[r2SCAN] FeNi7 in Fm-3m, (111) face: surface energy σ = 2.17 J/m2
[r²SCAN+rVV10] AgGeSiTe4 in C2/m: E_f = -0.04 eV atom⁻¹
[r2SCAN] Sb4Sc3Sr3 in P2_1/m (remark: the magnetic order is undecided): maximum atomic magnetic moment μ_max = 0.38 μ_B, volume magnetization μ0M = 0.04 T, abs((N_↑ − N_↓)/(N_↑ + N_↓)) at EF = 77 %, energy of the lowest non-ferromagnetic order relative to the ferromagnetic state = 1 meV per magnetic atom
[r2SCAN] Cu2Ni3W in Pmc2_1: E_f = -0.02 eV atom⁻¹
[r2SCAN] Cr2Mn6Ti3Zr in P3m1, (11-21) face: surface energy σ = 2.04 J/m2
[r2SCAN] Ge5SiSn in P2_1: mean atomic volume = 23.9 Å³ per atom
[r²SCAN+rVV10] Sb2Po2Te in R-3m, (0001) surface: VBM depth below vacuum = 4.63 eV
[r²SCAN+rVV10] P5SiTi2V in Pnma: cohesive energy of the solid = 4.96 eV atom⁻¹, electronic DOS g(EF) = 0.172 per eV per atom
[r²SCAN+rVV10] Na3In3Sn5 in P-43m, (310) surface: work function = 3.56 eV
[r2SCAN] Ti9N in R-3m: net spin moment = 0.00 μB/atom
[r2SCAN] BiN3Ti3 in P4/nmm, spin polarization neglected: G = 69.6 GPa, E-modulus = 171 GPa
[HSE06] TlCuFe2Se2S2 in I-4m2: computed lowest direct bandgap = 1.63 eV, computed band-gap energy (incl. SOC) = 1.33 eV
[the learned potential PET-MAD, at its own relaxed structure and not DFT's] Ge11Nb10 in C2: MLIP-relaxed volume = 16.70 Å³ per atom, MLIP formation energy (MLIP-relaxed structures) = -0.276 eV atom⁻¹, machine-learned force field energy above the hull of competing phases at MLFF-optimised geometries = 162 meV per atom
[r2SCAN] Ge2La3Nb2 in Cmmm: E_f = -0.55 eV atom⁻¹
[r2SCAN] O6WZn3 in Pna2_1: mean atomic volume = 11.1 Å³ per atom
[r²SCAN+D4] TaRhGe in Pnma: net spin moment = 0.00 μB/atom
[r2SCAN] MgF2 (magnesium difluoride) in P-6m2: G = 30 GPa, E-modulus = 79 GPa; vs expt.: MgF2 (P42/mnm): shear modulus = 53.9 GPa, Young's modulus = 138 GPa (298 K)
[G₀W₀@HSE06 with spin-orbit coupling] Ga4Sb2SeSn in I-42m: signed inversion gap at the G0W0 level (negative when bands are inverted) = 0.65 eV, class margin from G₀W₀ quasiparticle energies = 0.65 eV, persistent inversion energy in the single-shot GW approximation = 0.65 eV
[r²SCAN+rVV10] MnNb2S6Ta in Cmcm: net spin moment = 0.00 μB/atom
[r2SCAN] HfZr2N4 in Fd-3m: D_calc = 7.33 g/cm^3, ΔE vs. competing phases = 51 meV per atom, cohesive energy of the solid = 7.05 eV atom⁻¹
[r²SCAN+U+rVV10] CrSnF7 in P-1 (remark: the magnetic order is undecided): net spin moment = 0.33 μB/atom
[r2SCAN] Na2ZnBe2O4 in Cm: D_calc = 2.92 g/cm^3, ΔE vs. competing phases = 145 meV per atom, cohesive energy of the solid = 4.55 eV atom⁻¹
[r2SCAN] Al2Cu2O5 in P2/c: D_calc = 4.86 g/cm^3, ΔE vs. competing phases = 40 meV per atom, cohesive energy of the solid = 5.38 eV atom⁻¹
[r2SCAN] Ge2Sc3 in P4/mbm (remark: the magnetic order is undecided): maximum atomic magnetic moment μ_max = 0.05 μ_B, volume magnetization μ0M = 0.03 T, abs((N_↑ − N_↓)/(N_↑ + N_↓)) at EF = 9 %, energy of the lowest non-ferromagnetic order relative to the ferromagnetic state = 0.0 meV per magnetic atom